{"formula": "α-cristobalite SiO2(101) with single silanols (one OH per surface Si) at 4.9 per nm²", "case": "reaction O-SiH2(NEt2)* → O-SiH3* + EtN=CHMe (β-hydride elimination; following O-H* + SiH2(NEt2)2 → O-SiH2(NEt2)* + HNEt2; the grafted Si is bonded to one O of the surface), 1.63 nm² slab cell", "xc": "r²SCAN+rVV10", "ΔZPE‡ [eV]": -0.16, "zero-point correction to ΔE_rxn, to the separated products [eV]": -0.24}